Calculated properties

ωB97X-D3(BJ) predicts that gaseous Ru(CO)3(py) (name: tricarbonyl(pyridine)ruthenium) has a largest C-Ru-N angle of 172 degrees.
ωB97X-D3(BJ) predicts that gaseous Ru(CO)3(py)⁺ (doublet, cation of: tricarbonyl(pyridine)ruthenium) has a largest C-Ru-N angle of 180 degrees.